Computed values

compound & space group & method & remark & cell volume per atom [A^3/atom] \\
\hline
AgZn2AlSe4 & I-42m & DFT (r2SCAN) & - & 23.7 \\
Nb$_{2}$WSi$_{2}$ & P4/mbm & r2SCAN+SOC & - & 15.3 \\
CsNa2TaSeS3 & Cm & hybrid DFT (HSE06) & - & 30.8 \\
FeSi-type RuSi & P213 & DFT (PBEsol) & - & 12.9 \\
Pt$_{4}$NiAl$_{4}$Co & Amm2 & EAM (force field) & doubtful: it relaxed to a cell whose proportions differ from the given one's by over 8% & 14.3 \\
Ti$_{5}$Pt$_{4}$Pd & P4/mmm & EAM (force field) & - & 16.2 \\
Ti$_{3}$WFe$_{2}$ & P4/mmm & DFT (PBEsol) & - & 13.5 \\
ordered Cd$_{0.6}$Zn$_{0.4}$S$_{0.6}$Te$_{0.4}$ & I$\bar{4}$m2 & Stillinger-Weber (force field) & - & 26.1 \\
wurtz-stannite Cu$_{2}$HgSiS$_{4}$ & - & PET-OMat-S (machine-learned potential) & - & 19.7 \\
WVO4 & I41md & r2SCAN+D3(BJ) & - & 10.3 \\
CrFe$_{4}$Al$_{6}$ & Immm & DFT (PBEsol) & - & 12.9 \\
YZrZn$_{2}$ & P4/mmm & r2SCAN+SOC & - & 20.3 \\
MgSe$_{2}$ & C2/m & DFT (LDA) & - & 24.1 \\
CoNiSi$_{2}$ & Pmc2$_{1}$ & DFT (PBEsol) & - & 11.6 \\
Co$_{2}$Zr$_{2}$TiGe$_{4}$ & Cm & PET-OMat-S (machine-learned potential) & - & 16.0 \\
BaSr$_{4}$Zn & P4/mmm & DFT (LDA) & - & 39.1 \\